Simulation summary

When NiAs-type MnSe (under biaxial strain of -2% in the (0001) plane) is calculated with DFT-LDA, the total magnetic moment per atom is 0.00 μ_B/atom.
When HfGeO4 [Cmmm] (on the lattice of TiGeO4) is calculated with GGA-PBEsol, the frequency of the lowest Γ-point optical mode (negative values denote imaginary frequencies) is -77.62 cm-1, the one-third of the trace of the high-frequency dielectric tensor is 4.484 and the static refractive index n(0) averaged over directions is 2.118.
When monoclinic ordered Zn₁.₅Mg₁.₅N₂ [P2/m] is calculated with GGA-PBE (remark: without LO-TO splitting), the highest phonon wavenumber at q = 0 (without LO–TO splitting) is 678 cm-1.
We ran PBE0@PBE on orthorhombic CdMg₂O₆Zn₃ [Pmmm] ((001) biaxial strain, ε_∥ = +1.6%, ε_⊥ = 0) and found that its computed energy gap is 3.15 eV.